At the CCSD(T)//ωB97X-D3(BJ) level, the gas-phase electron-impact dissociative ionization ZrCl₂I + e⁻ → Cl⁺ + ZrClI + 2e⁻ (remark: not checked against measurements) shows a thermochemical threshold energy at 0 K of 18.15 eV.
According to B2GP-PLYP-D3(BJ)//ωB97X-D3(BJ), the gas-phase dissociative electron attachment e⁻ + SiMe2(NMe2)2 → SiMe(NMe2)2 + CH3⁻ (remark: not checked against measurements) has a thermochemical threshold energy at 0 K of 3.88 eV.
According to ωB97M-V//ωB97X-D3(BJ), the gas-phase electron-impact dissociative ionization SiHF₂Br + e⁻ → Br⁺ + SiHF₂ + 2e⁻ (remark: not checked against measurements) has a thermochemical threshold energy at 0 K of 15.92 eV.
At the CCSD(T)//ωB97X-D3(BJ) level, S⁻ formation from gaseous CoS₂ by electron-induced ion-pair dissociation, leaving CoS⁺ (remark: not checked against measurements; a ground state's spin is unsure) shows a thermochemical threshold energy at 0 K of 8.81 eV.
According to B2GP-PLYP-D3(BJ)//ωB97X-D3(BJ), the dissociative attachment of a free electron to ReO₂H (gas phase, products ReO₂⁻ and H) (remark: not checked against measurements; a ground state's spin is unsure) has a thermochemical threshold energy at 0 K of 0.82 eV.
According to CCSD(T)//ωB97X-D3(BJ), the dissociative attachment of a free electron to OsO₂Cl (gas phase, products OsOCl⁻ and O) (remark: not checked against measurements; some of this molecule's thresholds have a large triples correction) has a thermochemical threshold energy at 0 K of 3.53 eV.
According to CCSD(T)//ωB97X-D3(BJ), the gas-phase dissociative ionization e⁻ + HfH(NMe2) → Hf(NMe2) + H⁺ + 2 e⁻ (remark: not checked against measurements; the spin-orbit correction may lower a closed shell slightly too much) has a thermochemical threshold energy at 0 K of 16.55 eV.
At the B2GP-PLYP-D3(BJ)//ωB97X-D3(BJ) level, the gas-phase dissociative electron attachment e⁻ + Ti(C5Me5) → Ti + C5Me5⁻ (remark: not checked against measurements; a ground state's spin is unsure) shows a thermochemical threshold energy at 0 K of 2.00 eV.